Simulation summary

r2SCAN+rVV10 run on Na₂CdSnSe₄ (I4̄) finished: distance between the nearest tin and selenium atoms = 2.53 angstrom, distance between the nearest cadmium and selenium atoms = 2.64 angstrom, distance between the nearest sodium and selenium atoms = 2.82 angstrom
r2SCAN+rVV10 run on SiSeBr (P2/m) finished: distance between the nearest silicon and bromine atoms = 2.21 angstrom, distance between the nearest silicon and selenium atoms = 2.29 angstrom
r2SCAN+rVV10 run on Cs₂CaGeCl₆ (Fm3̄m) finished: distance between the nearest germanium and chlorine atoms = 2.63 angstrom, distance between the nearest calcium and chlorine atoms = 2.69 angstrom, distance between the nearest cesium and chlorine atoms = 3.76 angstrom
r²SCAN run on Sr₂YAg₂ (P4/mbm) finished: Ag–Ag nearest-neighbor distance = 2.92 angstrom, distance between the nearest yttrium and silver atoms = 3.21 angstrom, distance between the nearest strontium and silver atoms = 3.33 angstrom
r²SCAN run on Ti₅AuGa₂ (I4/mcm) finished: distance between the nearest titanium and gallium atoms = 2.65 angstrom, distance between the nearest titanium and gold atoms = 2.79 angstrom
r2SCAN+rVV10 run on Cs2PbUS4 (P2/m) finished: distance between the nearest uranium and sulfur atoms = 2.67 angstrom, distance between the nearest lead and sulfur atoms = 2.96 angstrom, distance between the nearest cesium and sulfur atoms = 3.39 angstrom
r²SCAN run on Ba2YTaO6 (C2/m) finished: distance between the nearest tantalum and oxygen atoms = 2.00 angstrom, distance between the nearest yttrium and oxygen atoms = 2.24 angstrom, distance between the nearest barium and oxygen atoms = 2.79 angstrom
r²SCAN run on Zr3CrCo8 (R3m) finished: Co–Co nearest-neighbor distance = 2.42 angstrom, distance between the nearest zirconium and cobalt atoms = 2.75 angstrom, distance between the nearest chromium and cobalt atoms = 2.80 angstrom
r2SCAN+rVV10 run on ordered KIn₁.₅Ga₀.₅I₃ (C2/m) finished: distance between the nearest gallium and iodine atoms = 3.28 angstrom, distance between the nearest indium and iodine atoms = 3.42 angstrom, distance between the nearest potassium and iodine atoms = 3.44 angstrom
r²SCAN run on Fr₂Sn(NH₂)₆ (P3̄) finished: distance between the nearest nitrogen and hydrogen atoms = 1.02 angstrom, distance between the nearest tin and nitrogen atoms = 2.19 angstrom, distance between the nearest francium and nitrogen atoms = 3.26 angstrom
r²SCAN run on Y₂RuRhAl (Imm2) finished: distance between the nearest ruthenium and aluminum atoms = 2.50 angstrom, distance between the nearest rhodium and aluminum atoms = 2.53 angstrom, distance between the nearest yttrium and rhodium atoms = 2.95 angstrom
r²SCAN run on Hf₄RuRh₃ (I4/mmm) finished: distance between the nearest hafnium and rhodium atoms = 2.77 angstrom, distance between the nearest hafnium and ruthenium atoms = 2.81 angstrom